We ran r2SCAN on GdHfF7 (space group P2_1) and found that its electrons per atom (filled shells, Gd 5d) is 0.9, its band centre from the valence band top (filled shells, Gd 5d) is -2.39 eV, its electrons per atom (filled shells, Gd 4f) is 7.0, its band centre from the valence band top (filled shells, Gd 4f) is -0.53 eV, its electrons per atom (filled shells, Hf 5d) is 1.4 and its band centre from the valence band top (filled shells, Hf 5d) is -2.82 eV.
When KTe2F9 (space group P-1) is calculated with r²SCAN+rVV10, the electrons per atom (filled shells, F 2p) is 5.6 and the band centre from the valence band top (filled shells, F 2p) is -2.98 eV.
When CaIr3Si2 (space group P6/mmm) is calculated with r2SCAN, the electrons per atom (filled shells, Ir 5d) is 8.2, the band centre from the Fermi level (filled shells, Ir 5d) is -3.12 eV, the electrons per atom (filled shells, Si 3p) is 2.8 and the band centre from the Fermi level (filled shells, Si 3p) is -4.72 eV.
We ran r2SCAN on LaPd4Cu (space group Cmmm) and found that its electrons per atom (filled shells, Cu 3d) is 9.7 and its band centre from the Fermi level (filled shells, Cu 3d) is -2.36 eV.
We ran r2SCAN on Nb2Ni2Sn (space group Cmmm) and found that its electrons per atom (filled shells, Nb 4d) is 4.4, its band centre from the Fermi level (filled shells, Nb 4d) is -2.48 eV, its electrons per atom (filled shells, Ni 3d) is 8.8, its band centre from the Fermi level (filled shells, Ni 3d) is -2.31 eV, its electrons per atom (filled shells, Sn 5s) is 1.3 and its band centre from the Fermi level (filled shells, Sn 5s) is -8.45 eV.
When HfTi2Ni3PdAs4 (space group Pm) is calculated with r2SCAN, the electrons per atom (filled shells, Pd 4d) is 9.1, the band centre from the Fermi level (filled shells, Pd 4d) is -4.30 eV, the electrons per atom (filled shells, As 4s) is 1.6, the band centre from the Fermi level (filled shells, As 4s) is -12.28 eV, the electrons per atom (filled shells, As 4p) is 3.8 and the band centre from the Fermi level (filled shells, As 4p) is -4.46 eV.
When RbTl(H2PO4)2 (space group P21) is calculated with r2SCAN, the electrons per atom (filled shells, Rb 4p) is 6.0, the band centre from the valence band top (filled shells, Rb 4p) is -8.21 eV, the electrons per atom (filled shells, Tl 6s) is 1.9, the band centre from the valence band top (filled shells, Tl 6s) is -2.05 eV, the electrons per atom (filled shells, Tl 6p) is 0.4 and the band centre from the valence band top (filled shells, Tl 6p) is -2.74 eV.
When RbTlHg2Se4 (space group I222) is calculated with r²SCAN+rVV10, the electrons per atom (filled shells, Rb 4p) is 6.0, the band centre from the valence band top (filled shells, Rb 4p) is -9.69 eV, the electrons per atom (filled shells, Tl 6s) is 1.2, the band centre from the valence band top (filled shells, Tl 6s) is -5.82 eV, the electrons per atom (filled shells, Tl 6p) is 1.6 and the electrons per atom (filled shells, Hg 5d) is 9.9.
We ran r²SCAN+rVV10 on TiMoBi (space group Cmcm) and found that its electrons per atom (filled shells, Bi 6p) is 3.4 and its band centre from the Fermi level (filled shells, Bi 6p) is -2.89 eV.
We ran r2SCAN on Mg14ZrSn (space group Amm2) and found that its electrons per atom (filled shells, Zr 4d) is 3.8, its band centre from the Fermi level (filled shells, Zr 4d) is -1.35 eV, its electrons per atom (filled shells, Sn 5s) is 1.7, its band centre from the Fermi level (filled shells, Sn 5s) is -7.76 eV, its electrons per atom (filled shells, Sn 5p) is 3.9 and its band centre from the Fermi level (filled shells, Sn 5p) is -3.01 eV.
When C15H8O7S (space group P-1) is calculated with r²SCAN+rVV10, the electrons per atom (filled shells, C 2p) is 2.6, the band centre from the valence band top (filled shells, C 2p) is -5.28 eV, the electrons per atom (filled shells, H 1s) is 0.7, the band centre from the valence band top (filled shells, H 1s) is -5.65 eV, the electrons per atom (filled shells, O 2p) is 4.4 and the band centre from the valence band top (filled shells, O 2p) is -4.52 eV.
We ran r2SCAN on Y4Sn3 (space group I-43d) and found that its electrons per atom (filled shells, Y 4d) is 2.0, its band centre from the Fermi level (filled shells, Y 4d) is -2.16 eV, its electrons per atom (filled shells, Sn 5s) is 1.4, its band centre from the Fermi level (filled shells, Sn 5s) is -7.52 eV, its electrons per atom (filled shells, Sn 5p) is 3.2 and its band centre from the Fermi level (filled shells, Sn 5p) is -2.12 eV.
We ran r2SCAN on NaLuPd6O8 (space group Pm-3) and found that its electrons per atom (filled shells, Lu 5d) is 1.2, its band centre from the Fermi level (filled shells, Lu 5d) is -5.03 eV, its electrons per atom (filled shells, Lu 4f) is 14, its band centre from the Fermi level (filled shells, Lu 4f) is -4.20 eV, its electrons per atom (filled shells, Pd 4d) is 8.6 and its band centre from the Fermi level (filled shells, Pd 4d) is -3.12 eV.
When YCu2As2O4Se2 (space group C2/m) is calculated with r2SCAN, the electrons per atom (filled shells, Y 4d) is 1.1, the band centre from the Fermi level (filled shells, Y 4d) is -4.71 eV, the electrons per atom (filled shells, Cu 3d) is 9.7, the band centre from the Fermi level (filled shells, Cu 3d) is -2.42 eV, the electrons per atom (filled shells, As 4s) is 1.4 and the band centre from the Fermi level (filled shells, As 4s) is -8.35 eV.
When PtAg2Zn3 (space group Cmmm) is calculated with r2SCAN, the electrons per atom (filled shells, Pt 5d) is 9.4, the band centre from the Fermi level (filled shells, Pt 5d) is -3.42 eV, the electrons per atom (filled shells, Ag 4d) is 9.9, the band centre from the Fermi level (filled shells, Ag 4d) is -5.37 eV, the electrons per atom (filled shells, Zn 3d) is 10 and the band centre from the Fermi level (filled shells, Zn 3d) is -7.70 eV.
When Na2MnRh2Se6 (space group C2/m) is calculated with r2SCAN, the electrons per atom (filled shells, Mn 3d) is 5.3, the band centre from the valence band top (filled shells, Mn 3d) is -3.33 eV, the electrons per atom (filled shells, Rh 4d) is 7.9, the band centre from the valence band top (filled shells, Rh 4d) is -2.23 eV, the electrons per atom (filled shells, Se 4p) is 4.6 and the band centre from the valence band top (filled shells, Se 4p) is -2.91 eV.